First-principles data

geikielite (MgTiO3) (R-3), (0001) surface, 4.6 Å film by PET-OMAD-S (machine-learned potential) => surface energy 1.2 J/m²
BiAsSb2S6 (Cm, #8) by DFT (LDA) (remark: doubtful: it relaxed to a cell whose proportions differ from the given one's by over 8%) => shear modulus (Hill average) 16.37 GPa, Young's modulus (Hill average) 42.03 GPa, highest zone-centre vibration of the computed cell 319.4 cm⁻¹, energy of mixing from BiSbS3 and AsSbS3 in the C2/m structure 7.021 meV/atom, Poisson's ratio (Hill average) 0.284
alpha-Zr (P63/mmc, #194), (0001)-oriented surface, 12.8 Å film by DFT (LDA) => density of states within about 0.2 eV of the Fermi level 1.253 states/eV per atom
ZB GaAs, (110)-oriented surface, 12.1 Å film by DFT-PBEsol => electron affinity 4.1 eV; vs measured: electron affinity 4.07 eV (single crystal, (110) face, photoelectric threshold minus gap)
Mg2CdS3 (Cmc21, #36) by PBEsol+D3 => energy of mixing from CdS and MgS in the P63mc structure 0.698 meV/atom
B20 NiSi, (001)-oriented surface, 6.7 Å film by DFT (LDA) (remark: doubtful: it includes the strain energy of another functional's geometry) => surface energy 1.4 J/m²
NbCo2Al (P4/mmm, #123) by MACE-MPA-0 (machine-learned potential) => bulk modulus 202 GPa
SnPtSeS3, nanosheet by DFT (LDA) => mean distance to the nearest neighbour 2.424 Å, height between the outermost atoms 3.136 Å, lattice constant a 7.213 Å, lattice constant b 12.46 Å, mean distance from S to its 3 nearest neighbours 2.455 Å, mean distance from Se to its 3 nearest neighbours 2.607 Å
vacancy-ordered double perovskite Rb2PtCl6 (Fm-3m, #225), Cs-for-Rb substitution (CsRb), 1 in 8 by PBE0@PBE => computed widest gap near the Fermi level 4.040 eV, computed gap between filled and empty levels 4.040 eV
GaB3P4 (P-43m) by MS2 => formation energy -0.3 eV per atom
Zr4AgCu (C2/m, #12) by SevenNet-0 (machine-learned potential) => volume 21 Å³ per atom
HfNb2CN2 (P-3m1, #164) by WC => density of states within about 0.4 eV of the Fermi level 0.365 states/eV per atom
MoSeTe (Pmn21, #31), nanosheet, 3 layers by PBE+D3(BJ) => computed band gap 0.0 eV
CdHgS2 (P-4m2, #115), Ga-for-Cd substitution (GaCd), 1 in 8 by SevenNet-l3i5+D3(BJ) (machine-learned potential) => substitution energy -0.2 eV
CdCl2 (R-3m), sheet, 5 layers by PBE+D3(BJ) => ionization energy 7.9 eV
TaInSe2 (P-6m2, #187) by DFT-PBEsol => volume 23 Å³ per atom